Calculated properties

r2SCAN predicts that LaHf₂F₁₁ (Ibam, orthorhombic) has a modulus of the hafnium nuclear quadrupole coupling e²Qq/h of 1203 MHz and a highest-frequency Hf NQR line of 250 MHz.

r2SCAN gives Fr₂YbF₆ (P-62m, hexagonal) a 5d orbital population per Yb atom (occupied states) of 1.0, a DOS-weighted average of E − EF over occupied Yb 5d states of -2.47 eV, a 4f orbital population per Yb atom (occupied states) of 12.7, a DOS-weighted average of E − EF over occupied Yb 4f states of -1.91 eV, a 2p orbital population per F atom (occupied states) of 5.6 and a DOS-weighted average of E − EF over occupied F 2p states of -1.42 eV.

r2SCAN gives Co₂ZnAl (P4/mmm, tetragonal) a Drude plasma energy ħΩ_p of 2.89 eV, a vF,rms of 2.55 ×10⁵ m/s, an electrical resistivity times electron MFP of 16.7 ×10⁻¹⁶ Ω m², an ωp,min of 2.85 eV, a highest plasma frequency ωp in any direction of 2.96 eV and a best-axis ρλ of 14.6 ×10⁻¹⁶ Ω m².

r²SCAN+rVV10 predicts that Rb₂TlIrCl₆ (Pmmn, orthorhombic) has a 4p orbital population per Rb atom (occupied states) of 6.0, an occupied Rb 4p band centre relative to the VBM of -10.26 eV, a 6s orbital population per Tl atom (occupied states) of 1.9, an occupied Tl 6s band centre relative to the VBM of -3.85 eV, a 6p orbital population per Tl atom (occupied states) of 0.9 and a 5d orbital population per Ir atom (occupied states) of 7.4.

r2SCAN predicts that TaMoAu (P2₁/m, monoclinic) has an optical reflectivity R at 450 nm of 56 %, an optical reflectivity R at 550 nm of 53 %, an optical reflectivity R at 633 nm of 53 % and an optical reflectivity R at 650 nm of 54 %.

r2SCAN gives La₃NiIr (C2/m, monoclinic) a dNN(Ni–Ir) of 2.84 Å and a dNN(La–Ir) of 2.88 Å.

r²SCAN+rVV10 shifted to the HSE06 gap predicts that Ba₅Al₂As₆ (Pbam, orthorhombic) has a calculated blueshift of the absorption onset from the bandgap of 0.61 eV, a direct absorption onset at α = 10 μm⁻¹ of 1.81 eV, an optical absorption coefficient for vertical transitions at a wavelength of 589 nm of 18 per μm and an ideal solar cell efficiency η (thickness L = 0.5 μm, direct absorption) of 15.4 %.

r²SCAN+rVV10 predicts that AuSn₃P (P2₁/m, monoclinic) has a Bader partial charge averaged over Au sites of -0.86 e, a Bader partial charge averaged over Sn sites of 0.59 e and a Bader partial charge averaged over P sites of -0.90 e.

r²SCAN+rVV10 predicts that RbBeP (Pnma, orthorhombic) has a V/N of 24.2 Å^3/atom.

r2SCAN predicts that Ti2VCo (Fm-3m) has a V/N of 14.3 Å^3/atom.

r2SCAN gives Sr₂Te₃O₈ (C2/c, monoclinic) a calculated smallest direct band-gap energy Eg,dir of 4.18 eV and a calculated band gap with SOC of 4.16 eV.

r²SCAN+rVV10 gives Fr₂Ag₂TiSe₄ (C222, orthorhombic) a Bader partial charge averaged over Fr sites of 0.80 e, a Bader partial charge averaged over Ag sites of 0.23 e, a Bader partial charge averaged over Ti sites of 1.64 e and a Bader partial charge averaged over Se sites of -0.93 e.

r2SCAN gives SrPt₃O₄ (Pm-3n, cubic) a dNN(Pt–O) of 2.08 Å and a dNN(Sr–O) of 2.54 Å.

r²SCAN+U+rVV10 gives Mn₂PdO₆ (P-31m, trigonal) a me* (∥ ab) of 1.2 m_e and an effective mass of electrons along the crystallographic c axis of 3.5 m_e.

r2SCAN gives CsN₃O₄ (Pca2₁, orthorhombic) a B0 of 14 GPa.

r2SCAN gives Hf₂Zr₄Al₃N₃ (C2/c, monoclinic) a density of states at the Fermi level with spin-orbit coupling of 0.35 per eV per atom and a cohesive energy per atom with spin-orbit coupling (SOC) of 6.16 eV per atom.